Simulation summary

Formula, Space group, System, Theory, Remark, net magnetic moment μ [μ_B/atom]
cubic Ba2UCoO6, Fm-3m, -, DFT (PBEsol), -, 0.3
tetragonal CaWMnP2, I-4m2, -, PBEsol+SOC, -, 0.5
TlCoCl3, P63/mmc, spins up-down-up-down, HSE06 hybrid DFT, -, 0.0
tetragonal CeAu2Ga2, I4/mmm, fixed CeAu2Si2 cell, OFR2, doubtful, 0.2
TiCo5Al4, P4/mmm, +3% uniaxial strain along [110], DFT-LDA, -, 0.0
tetragonal FePt2Ni, P4/mmm, -, r2SCAN+SOC, -, 1.3
PtCuF4, Immm, +1.5% uniaxial strain along [100], DFT (PBEsol), -, 0.1
O'3-sodium nickel dioxide, C2/m, "(001) biaxial strain, ε = +0.75%", r2SCAN meta-GGA, -, 0.2